Computed values

## GaAs(110) (clean surface), surface Ga atom (bonded to 3 As, and to O of the adsorbate; 0.5 Å below the adsorbate-free surface's top heavy atom; one of 2 alike) beside reacted O3 (split into O2 (on As and Ga) and O (on Ga)), coverage = 0.74/nm2
r²SCAN on r²SCAN+rVV10 geometries results
remark: other products may be lower
Bader charge of Ga (ground state): 0.87 e
Bader charge of Ga (with the core hole, counting its charge): 0.82 e
range of the initial-state Ga 2p3/2 shifts over the like atoms (highest less lowest): 0.18 eV

## β-gallium sesquioxide, pair made of an O interstitial and Al replacing Ga (O_i–Al_Ga), 0 charge state, on the gallium site coordinated by 6 O at 1.94 to 2.07 Å and the oxygen site coordinated by 3 Ga at 1.84 to 1.94 Å
DFT-r2SCAN results
Bader charge of Ga (one atom 2.7 Å from the defect's centre): 1.95 e
Bader charge of O (one atom 2.9 Å from the defect's centre): -1.30 e
Bader charge of O (one atom 3.1 Å from the defect's centre): -1.29 e
Bader charge of O (one atom 3.3 Å from the defect's centre): -1.41 e
Bader charge of Ga (one atom 3.4 Å from the defect's centre): 1.93 e
Bader charge of O (mean over 3 atoms 3.7 Å from the defect's centre): -1.29 e

## wurtzite gallium mononitride, O in an interstitial position (O_i), charge -2, atom: Ga with 1 O at 1.89 Å and 4 N at 2.02 to 2.05 Å, 1.9 Å from the defect
DFT-r2SCAN results
Bader charge of Ga (ground state): 1.70 e
change in the Bader charge of Ga (from the perfect crystal): 0.09 e

## amorphous InGaZnO4 with 6.9 OH per nm², surface Ga atom (bonded to H and 3 O; 1.0 Å below the adsorbate-free surface's top heavy atom) beside reacted B2H6 (split into B2H5 (on O) and H (on Ga)), coverage 0.86 per nm²
r²SCAN on r²SCAN+rVV10 geometries results
remark: one small patch, and a learned potential made the glass; the surface is metastable, as it has a lower form; other products may be lower
Bader charge of Ga (ground state): 1.65 e
Bader charge of Ga (with the core hole, counting its charge): 2.03 e